Simulation summary

formula; system; method; remark; ⟨ICOHP⟩ of Br–La bonds, added Br bound to 3 La [eV]; mean BO(Br–La) by ICOBI, added Br bonded to 3 La
initially bare hexagonal La2O3(0001), after adsorbing 1.7 HBr per nm²; 1.20 nm² cell; r2SCAN+rVV10; from a provisional projection; -1.94; 0.34